First-principles data

At the HISS level, CsKIn2Pb2 (space group P4mm) shows a calculated band gap of 0.0 eV. At the DFT (PBEsol) level, YTlTeS (space group C2/m) shows a shear modulus (Hill average) of 24.54 GPa, a Young's modulus (Hill average) of 61.39 GPa, a highest zone-centre vibration of the computed cell of 251.3 cm⁻¹, an energy of mixing from YTlTe2 and YTlS2 in the R-3m structure of 6.922 meV/atom, a Poisson's ratio (Hill average) of 0.251 and a longitudinal speed of sound in a polycrystal of 3.341 km/s. At the MN12-SX level, Sr4Sb2O (space group I4mm) (+2% uniaxial strain along [001], other dimensions held) shows a calculated smallest direct gap of 1.770 eV. According to PET-OMAD-S (machine-learned potential), Sc3Pd2Al3Si (space group P-62m) (remark: without LO-TO splitting) has a highest zone-center phonon of 340 cm-1.